When B on C's site in 3C-SiC (space group F-43m) (charge -1, no free-carrier scattering) is calculated with r2SCAN + T-matrix and Boltzmann transport (remark: this method missed its lab check on dopants that give free carriers; the defect's scattering is probably a little low; the change in the bonds probably reaches beyond the atoms calculated), the defect density threshold for 10% suppression of κph at room temperature is 1.1e+20 cm^-3.

When Clᵢ in carbon (space group Fd3̄m) (charge state +1, free-carrier scattering neglected) is calculated with HSE06 (partly with r2SCAN force constants) + T-matrix and Boltzmann transport (remark: the same calculation in r2SCAN missed its lab check on dopants that give free carriers; from a small supercell, whose images affect the defect strongly), the defect density threshold for 10% suppression of κph at room temperature is 1.3e+18 cm^-3 and the defect density threshold for 50% suppression of κph at room temperature is 1.7e+19 cm^-3.

When V on Zn's site in ZnInGaO4 (space group R3m) (ordered model, charge +3, no free-carrier scattering, averaged over directions) is calculated with r2SCAN + T-matrix and Boltzmann transport (remark: this method missed its lab check on dopants that give free carriers; the defect's scattering is probably a little low; the real, disordered material conducts heat much less well), the defect density threshold for 10% suppression of κph at room temperature is 1.5e+19 cm^-3 and the defect density threshold for 50% suppression of κph at room temperature is 3.6e+20 cm^-3.

We ran r2SCAN + T-matrix and Boltzmann transport on Ni_Si in zincblende Ge₀.₅Si₀.₅ (modeled as ordered, uncharged defect) (remark: this method missed its lab check; rough, as its electronic state depends on the k-points; the real, disordered material conducts heat much less well) and found that its defect density threshold for 10% suppression of κph at room temperature is 4.1e+17 cm^-3 and its defect density threshold for 50% suppression of κph at room temperature is 1e+19 cm^-3.

We ran HSE06 (partly with r2SCAN force constants) + T-matrix and Boltzmann transport on P on Al's site in wurtzite AlN (space group P63mc) (charge -2, P relaxed off the site, no free-carrier scattering, averaged over directions) (remark: the same calculation in r2SCAN missed its lab check on dopants that give free carriers; the defect's scattering is probably a little low) and found that its defect density threshold for 10% suppression of κph at room temperature is 2.1e+18 cm^-3 and its defect density threshold for 50% suppression of κph at room temperature is 3e+19 cm^-3.